Q: What does rev-vdW-DF2 give for AlCl₂ on the (100) surface of rhodium (remark: some starts fell apart, so it may be short-lived)?
A: The shortest Al–Rh bond length between adsorbate and surface is 2.56 Å, the shortest Cl–Rh bond length between adsorbate and surface is 2.41 Å and the longest aluminum-chlorine bond length in the adsorbate is 2.31 Å.

Q: What does PW6B95-D3(BJ)//ωB97X-D3(BJ) give for an intermediate in the gas-phase formation of Ti(CH$_{3}$)Cl$_{2}$I and AlClI$_{2}$ from Ti(CH$_{3}$)Cl$_{3}$ and AlI$_{3}$ via ligand exchange (2S+1 = 1, both reactant-side and product-side bonds present) (remark: not checked against measurements)?
A: The H(298 K) − ΣH(free reactants, 298 K) is -66.2 kJ/mol.

Task: estimate the r2SCAN on r2SCAN+rVV10 geometries result for an N atom (bonded to 2 C and Mo, and to Ru of the surface; one of 2 alike) of intact adsorbed Mo(NtBu)2(NMe2)2 on 0.25 ML O(hcp)/Ru(0001)-(2×2) (adsorbate coverage of 0.57 per nm²).
Answer: ground-state Bader charge of N -1.14 e, q$_{Bader}$(N) with the core hole (hole charge included) -1.15 e and adsorbate's uptake of Bader electrons in response to core ionisation (overstates the charge transfer) 0.71

Task: estimate the PBE0-D3(BJ)/SMD//B3LYP-D4 with no outer waters result for the aqueous conversion of [Bi(NH2OH)2(H2O)6]³⁺ (distorted dodecahedral, singlet, ligand bound by 2 O on N, protonated at amine N ×2) to [Bi(NH2OH)2(H2O)5]³⁺ (capped trigonal prismatic, singlet, ligand bound by 2 O on N, protonated at amine N ×2) (balanced by liquid water; ligand, in any protonation state: hydroxylamine) (remark: not checked against measurements).
Answer: standard Gibbs free energy change at 25 °C -5.8 kJ/mol

Task: estimate the r2SCAN result for an In atom inserted into amorphous Ta$_{40}$W$_{35}$Si$_{25}$ (relaxed from the largest voids, site-averaged) (remark: not checked against measurements; a learned potential made the glass; an estimate, as the glass settled further at some sites).
Answer: solution energy referenced to bulk In 2.08 eV

Q: What does r2SCAN give for a Zn atom (bonded to 3 O and 1 H; to 4 O without the defect; 1.72 Å from the defect) at an O vacancy holding one H (charge +1; as H on metal; the missing O was bonded to 1 In and 3 Zn; nearest metals Zn at 1.9 Å, Zn at 1.9 Å, In at 2.4 Å, Zn at 2.8 Å and In at 3.0 Å) in amorphous ternary oxide containing indium and zinc in a mole ratio of 1 to 2 (remark: not checked against measurements; a learned potential made the glass; includes a lasting rearrangement of the glass; without the cell's charged background, about 0.2 eV higher per unit of positive charge; with the core hole its sign may differ)?
A: The initial-state Zn 1s core-level binding energy shift relative to the Zn average in the defect-free film is 0.66 eV and the initial-state contribution to the Zn 1s binding energy shift, referenced to the same atom with no defect present is 0.39 eV.

Q: What does r2SCAN on HSE06 geometries give for a vacancy of N next to interstitial H in BN (F-43m) (charge +1, spin 1/2, about C3v symmetry, nucleus: H with 1 B at 1.22 Å, part of the defect and with the most spin)?
A: The isotropic component of the ¹H hyperfine tensor is 133 MHz, the ¹H anisotropic hyperfine constant b (A∥ = a + 2b) is 29.5 MHz and the integrated spin magnetization in the atom's Voronoi volume is 0.161 electrons.

Task: estimate the r2SCAN result for an oxygen–boron defect pair (O$_\text{C}$–B$_\text{C}$) in 3C-SiC (F$\bar{4}$3m) (3C polytype, charge +1, Cs symmetry, atom: the defect's O, with 4 Si as neighbours).
Answer: highest single-atom vibrational wavenumber with all other atoms frozen 438 cm^-1, Einstein wavenumber along the intermediate principal axis (all other atoms fixed) 411 cm^-1 and lowest principal Einstein frequency of the atom with the rest of the lattice held fixed 360 cm^-1

Task: estimate the ωB97M-V//ωB97X-D3(BJ) result for the gas-phase dissociative electron attachment e⁻ + SeH(hmds) → SeH + hmds⁻ (hmds: bis(trimethylsilyl)amido) (remark: not checked against measurements).
Answer: thermodynamic threshold energy at 0 K -0.08 eV

Task: estimate the r2SCAN-D4/SMD//B3LYP-D4 result for Si–N hydrolysis at SiF$_{2}$-NH in cyclic SiF$_{2}$NH(SiH$_{2}$NH) (silicon nitride cluster model, aq, H$_{3}$PO$_{4}$-assisted) (3 additional explicit water molecules, 1 M etchant, associative pathway, not the lowest path found) (remark: this method missed its lab check; ωB97M-V's Si-N barriers are far below those from measured etch rates).
Answer: activation free energy at 25 °C (largest rise from the reactants or any earlier minimum) 80.2 kJ/mol

Task: estimate the r2SCAN+rVV10 result for the reaction Ti-O + H2 → Ti-H + H-O of one molecule with one Ti-O bond in SrTiO$_{3}$ (amorphous) (at one 1.8 Å bond picked as typical, with the attacked Ti bonded to 4 O, and the leaving O to 1 Ti and 4 Sr at angles of 83°, 86°, 106° and 120° to the bond, at the transition state) (remark: a learned potential made the glass; other bonds change too; reducing the cations instead may be far more favourable; the attacked bond doesn't fully break).
Answer: net atomic charge on the attacked Ti (Bader) 2.17 e, Bader charge q(O) of the leaving atom -1.29 e, Bader effective charge of the attacking H atom from the molecule -0.50 e and net Bader charge on the transferring H 0.39 e

Task: estimate the ωB97M-V/SMD//B3LYP-D4 result for F⁻ attack on a SiF$_{3}$-OSiH$_{3}$ cluster representing SiO$_{2}$ with Si–O bond rupture in aqueous medium (extra explicit waters: 6, etchant: 1 M, mechanism: associative) (remark: this method missed its lab check).
Answer: relative Gibbs energy of intermediate 1 (adduct, 25 °C, separated reactants = 0) -36.0 kJ/mol, ΔG of TS2 vs. separated reactants (Si–O formation, 25 °C) -19.1 kJ/mol, second-intermediate free energy referenced to the free reactants (adduct, 25 °C) -43.0 kJ/mol, relative free energy ΔG of the adduct INT3 at 25 °C with the separated reactants as reference -20.0 kJ/mol, ΔG$_{IM4}$ relative to the sum of the isolated reactants (adduct, T = 25 °C) -22.9 kJ/mol and ΔG(TS5, Si-O breaking) at 25 °C relative to separated reactants -12.2 kJ/mol